First-principles data

formula, case, functional, remark, result
GaN, "pair made of substitutional Ca on the Ga site and substitutional Zn on the Ga site (CaGa–ZnGa), charge -1, spin 1/2, about Cs symmetry, nucleus: N with 3 Ga at 1.91 to 1.92 Å and 1 Zn at 2.00 Å, 3.11 Å from the atom with the most spin, mean of 2 alike", hybrid DFT (HSE06), -, isotropic part of the nitrogen-14 hyperfine tensor 1.90 MHz; axial part b of the ¹⁴N hyperfine interaction (A∥ = a_iso + 2b) 1.43 MHz; ¹⁴N nuclear quadrupole coupling constant -0.78 MHz; η 0.20; site spin magnetisation (Voronoi-cell integration) 0.023 electrons; s-projected spin magnetization within the atom's PAW sphere 0.001 electrons
Ge–N bond cleavage in GeF3-NHGe(OH)3 (a cluster model of an oxidized germanium nitride surface) by OH⁻ in aqueous solution, "3 extra explicit H2O, [etchant] = 1 M, associative pathway", ωB97M-V/SMD//B3LYP-D4, this method missed its lab check, "E(TS4) − E(separated reactants), 2 H transfers -155.3 kJ/mol; electronic energy of the adduct formed as the fourth intermediate, taking the reactants at infinite separation as zero -225.6 kJ/mol; ΔE_el(TS5, Ge–N cleavage) vs. separated reactants -196.7 kJ/mol; E_elec(PC) rel. to isolated reactants -209.7 kJ/mol"